Calculated properties

When LiPbP (space group P4/nmm) is calculated with mBEEF, the CBM effective mass is 0.19 m_0.
When Cd$_6$S$_3$Se$_2$Te (space group R3m) is calculated with r2SCAN, the CBM effective mass is 0.11 m_0.
We ran rVV10 on Pb$_3$Cl$_3$IBr$_2$ (space group R3) and found that its CBM effective mass is 0.41 m_0.
When Al$_2$Si$_2$SO$_5$ (space group Cm) is calculated with HISS, the CBM effective mass is 0.95 m_0.